La6GeSe5 (space group C2/m); HSE06; electronic density of states near the Fermi level (within about 0.4 eV) 0.387 states/eV per atom
trigonal Ga2NbZr3C2 (space group #156), neutral v_Ga (next to 6 Ga, 3 Nb and 3 Zr), 32-atom cell; BLYP; electronic density of states near the Fermi level (within about 0.4 eV) 0.488 states/eV per atom
cubic In2Sc6N (111) (space group #225), 15.4 Å film; r2SCAN+SOC; electronic density of states near the Fermi level (within about 0.2 eV) 1.024 states/eV per atom
Bi2STeI2, neutral v_Bi (next to 3 I, 2 S and 1 Te) in a sheet, 36-atom cell; r2SCAN+D4 (remark: doubtful); EA 5.10 eV
Sr3Hf3HO8 (space group I4/mcm), middle pair; r2SCAN+rVV10 (remark: doubtful); total spin magnetic moment of the cell 0.001 Bohr magnetons
rhombohedral Mo4Ta3 (0001) (space group #166), 19.5 Å film; HSE06 (remark: doubtful: it includes the strain energy of another functional's geometry); E_surf 3.87 J/m²
monoclinic Ga5Mg (110) (space group #12), 11.0 Å film; PBEsol; nearest-neighbor distance averaged over all atoms 2.754 Å; vertical distance between the film's topmost and bottommost nuclei 9.403 Å; minimum interatomic distance 2.717 Å
monoclinic Pd3SrP (space group #12), neutral P_i, 30-atom cell; HSEsol; electronic density of states near the Fermi level (within about 0.4 eV) 0.255 states/eV per atom
rhombohedral AlPt2Ba2 (11-20) (space group #166), 6.5 Å film; PET-MAD-S 1.6 (machine-learned potential); E_surf 0.64 J/m²
orthorhombic TaK7As4 (space group #31), neutral v_K (9-fold site), 24-atom cell; r2SCAN; mean radial displacement of the defect's first coordination shell (positive outward) -0.333 Å; largest host-atom relaxation distance 2.365 Å
RhBO3 (space group R-3c), Pt substituting for Rh, 1 in 8; r2SCAN (remark: doubtful); energy of substitution 2.32 eV
MnFeAl2, (110) film, about 8 Å thick, with In for the outermost Al; HSE06; computed electronic band gap 0.00 eV
SiTe (space group R-3m), sheet, 3 layers; HISS; work function Φ 3.82 eV
monoclinic Ga8P5Sb3 (space group #6), neutral Ga_P (site 4 of 5), 32-atom cell, from the pure elements; r2SCAN+rVV10+SOC (remark: doubtful: it includes the strain energy of another functional's geometry); defect formation enthalpy ΔH_f 1.94 eV
monoclinic Hf5C3Sn2 (space group #12), neutral v_Hf (site 3 of 3), 30-atom cell; r2SCAN; electronic density of states near the Fermi level (within about 0.4 eV) 0.288 states/eV per atom
RhPtNi2Ge2 (space group P4mm); SCAN+rVV10; electronic density of states near the Fermi level (within about 0.4 eV) 0.504 states/eV per atom
tetragonal NiRb2F5 (space group #123); PBEsol; electronic density of states near the Fermi level (within about 0.4 eV) 0.214 states/eV per atom
wolframite-type NbInO4, Cu_In, 25% Cu; mBJ; total spin magnetic moment of the cell 2 Bohr magnetons; largest local magnetic moment (spin contribution) 1.125 Bohr magnetons
Ni3Cu5In4 (space group P-3m1); PET-OMat-S (machine-learned potential); lowest zone-centre optic mode frequency (negative when imaginary) 24.98 1/cm
monoclinic NiCu2Co2 (space group #12); HSE06 (remark: doubtful: it relaxed to a cell whose proportions differ from the given one's by over 8%); electronic density of states near the Fermi level (within about 0.4 eV) 0.322 states/eV per atom; near-E_F spin polarization -30.77 %; largest local magnetic moment (spin contribution) 2.074 Bohr magnetons; ΔE_mix vs. I4/m Co4Ni and I4/m Cu4Ni 27.07 meV per atom
tetragonal CdF2 (110) (space group #136), 10.8 Å film; r2SCAN+SOC; ionization energy 8.19 eV; vs measured: CdF2 (Fm-3m): ionisation energy = 11.7 eV (photoemission threshold, UPS)
monoclinic SnNb2Hf (100) (space group #11), 12.7 Å film; r2SCAN+SOC (remark: doubtful: it includes the strain energy of another functional's geometry); E_surf 2.20 J/m²
tetragonal Ni2PdFe2Mn (space group #123); r2SCAN; V/N 12.4 Å³/atom
LaCoIn5 (space group P4/mmm); PBEsol; electronic density of states near the Fermi level (within about 0.4 eV) 0.475 states/eV per atom
orthorhombic AuCs4Br3 (space group #65), Te_Br (site 1 of 2), 1 in 12; mBEEF; total spin magnetic moment of the cell 1.002 Bohr magnetons; largest local magnetic moment (spin contribution) 0.448 Bohr magnetons
FeB-type HfSi (space group Pnma), (001) surface, 5.2 Å film; rev-vdW-DF2 (remark: doubtful: it includes the strain energy of another functional's geometry); E_surf 2.57 J/m²
tetragonal NiNb8 (100) (space group #139), 4.8 Å film; PET-OMat-S (machine-learned potential); E_surf 2.36 J/m²
tetragonal Zn3Pt4Mg (space group #139); r2SCAN; lattice parameter along the a axis 4.073 Å; unit cell dimension c 13.92 Å
monoclinic W2TaS4Se2 (space group #8), neutral v_Se (next to 1 Ta and 2 W), 27-atom cell; PBEsol; electronic density of states near the Fermi level (within about 0.4 eV) 0.404 states/eV per atom
orthorhombic InZr3N (space group #63), neutral v_In, 30-atom cell, from the pure elements; PET-OMat-S (machine-learned potential); defect formation enthalpy ΔH_f 2.64 eV
rhombohedral Al4Cu2Ti (space group #160); PBEsol; electronic density of states near the Fermi level (within about 0.4 eV) 0.513 states/eV per atom
monoclinic Sn6AsP2Se6 (space group #12); rev-vdW-DF2; density ρ 5.891 g/cc; nearest-neighbor distance averaged over all atoms 2.743 Å; lattice parameter along the a axis 6.818 Å; b lattice parameter 11.81 Å; unit cell dimension c 9.541 Å; angle β between the conventional lattice vectors a and c 103.8 deg